First-principles data

At the DFT (PBEsol) level, Ga replacing Ge (site 3 of 6) in Ge₆SiC [#156] (1 in every 24 substituted) shows a unit-cell edge length a of 3.787 Å, a lattice parameter c of 12.62 Å, an average nearest-neighbor distance at the 4-coordinate dopant site of 2.375 Å and a relative change in volume per atom of -0.284 %.

According to HSE06@PBE, a (0001)-oriented beta-trisilicon tetranitride surface [#176] (slab thickness = 4.4 Å) has an electron affinity χ of 4.07 eV. Measurements on Si3N4 (amorphous) find an electron affinity of 2.1 eV.

According to DFT (PBE), a (110)-oriented RhPd surface [#123] (slab thickness = 9.6 Å) has a workfunction of 5.09 eV.

According to HSEsol, Ga₄BAs₅ [#160] has a calculated bandgap of 0.42 eV.

At the DFT (PBE) level, a (111)-oriented surface of Cs₂SnI₆ (dicesium tin hexaiodide) [#225] (slab thickness = 6.7 Å) shows an electron affinity χ of 4.80 eV.

At the HSEsol level, the (100) surface of LiCuBr2 [Pmn21] (6.0 Å film) shows a calculated bandgap of 3.87 eV.

At the DFT (PBE) level, a neutral N interstitial in ZnAg3 [Cmmm] (32-atom cell) shows a maximum host-atom displacement Δr_max of 0.235 Å.

According to PBE+D3(BJ), AuAsP2Se7 [C2] has an average volume per atom of 26.3 Å³ per atom.

At the DFT (PBE) level, a (11-20)-oriented InAlCTe surface [#160] (slab thickness = 7.1 Å) shows a calculated bandgap of 0.44 eV.

According to HSE06@PBE, a sheet of SnBeS2 [Cm] (3 layers) has a calculated direct band gap of 3.012 eV.

At the AM05 level, MgCd₄HgSe₃S₃ [#8] shows an average electron effective mass of 0.10 m_0.

According to HSEsol, Nb replacing Hf in scheelite hafnium germanate (1 in every 4 substituted) has a calculated widest band gap in the vicinity of the Fermi level of 2.707 eV, a calculated E_LUMO − E_HOMO of 2.482 eV, a total magnetic moment per cell of 1 μB and a largest on-site spin moment of 0.875 μB.

According to DFT (PBE), PtAu [#166] has an average volume per atom of 16.7 Å³ per atom.

According to r2SCAN meta-GGA, C substituting for N in wurtzite InN [P63mc] (5.56% C) has a unit-cell edge length a of 3.550 Å, a lattice parameter c of 5.758 Å, an average nearest-neighbor distance at the 4-coordinate dopant site of 2.178 Å and a relative change in volume per atom of 0.479 %.

At the DFT (PBE) level, a neutral Cu vacancy in delafossite CuRhO₂ (28-atom simulation cell, with respect to the elemental phases) shows a formation enthalpy of 0.60 eV.

According to r2SCAN meta-GGA, a (010)-oriented Ag₃CuSn₂ surface [#71] (slab thickness = 8.4 Å) (remark: doubtful: it includes the strain energy of another functional's geometry) has a surface formation energy of 0.78 J/m2.

At the PW91 level, Al₃As₂Sb [#44] shows an average electron effective mass of 0.34 m_0.

According to DFT (PBE), a (11-20)-oriented TiSiC₂ surface [#156] (slab thickness = 9.7 Å) has a mean nearest-neighbour distance of 1.889 Å, a vertical distance between the film's topmost and bottommost nuclei of 8.446 Å and a shortest interatomic distance of 1.795 Å.

At the MS2 level, a (10-10)-oriented PbSnS₂ surface [#166] (slab thickness = 7.3 Å) shows an ionization energy of 5.12 eV.

According to DFT (PBE), a neutral Sn vacancy (site 1 of 2) in Sn₃GeO₈ [#65] (cell size N_atoms = 24) has a total magnetic moment per cell of 3.995 μB and a largest on-site spin moment of 0.595 μB.

According to RPBE, the (001) surface of SnF2 [P41212] (15.0 Å film) has a calculated bandgap of 3.14 eV.

According to DFT (PBEsol), a neutral N interstitial in Al [Fm-3m] (36-atom cell, from the pure elements) has a formation enthalpy of -0.98 eV.

According to DFT (PBEsol), a neutral Ir-on-Si antisite (next to 6 Ir and 3 Ti) in Ti₃Ir₃GeSi₂ [#143] (27-atom simulation cell, with respect to the elemental phases) has a formation enthalpy of 1.66 eV.

According to BLYP, a (001)-oriented surface of InI (indium monoiodide) [#63] (slab thickness = 14.1 Å) (remark: doubtful: it includes the strain energy of another functional's geometry) has a surface formation energy of -0.05 J/m2.

According to MACE-MPA-0 (machine-learned potential), δ′-LiAl3 [Pm-3m] has an E_f of -0.09 eV/atom.

According to DFT (PBEsol), a (100)-oriented WMoN₂ surface [#25] (slab thickness = 4.3 Å) has a surface formation energy of 2.33 J/m2.

According to EAM (force field), FePtNi6 [Fm-3m] has a GH of 73.18 GPa, a polycrystalline Young's modulus (Hill) of 195.1 GPa, a highest Γ-point phonon frequency of the simulation cell of 312.8 cm^-1, a PtNi₃–FeNi₃ mixing energy (Pm-3m endmembers as reference) of -14.17 meV atom⁻¹, a VRH Poisson's ratio of 0.333 and a polycrystalline P-wave velocity of 5.084 km/s.

At the PET-OMat-S (machine-learned potential) level, a neutral Cu vacancy (site 1 of 2) in Cu₆ZnGe [#187] (24-atom simulation cell, with respect to the elemental phases) shows a formation enthalpy of 0.61 eV.

At the revPBE level, a (100)-oriented PNbS₄ surface [#82] (slab thickness = 14.1 Å) (remark: doubtful: the cells may differ in a second way, such as a distortion that only some of them made, so their differences needn't come from the stated change) shows a workfunction of 5.56 eV.

According to DFT (PBEsol), the (001) surface of Pt2Ni3 [C2/m] (8.3 Å film) has a mean nearest-neighbour distance of 2.484 Å, a vertical distance between the film's topmost and bottommost nuclei of 7.122 Å and a shortest interatomic distance of 2.462 Å.

According to r2SCAN meta-GGA, a (11-20)-oriented GaAl₂N₃ surface [#164] (slab thickness = 8.7 Å) has an ionization energy of 4.83 eV.

According to PW91, a (100)-oriented Ga₂NP surface [#31] (slab thickness = 5.2 Å) has a calculated direct band gap of 1.620 eV.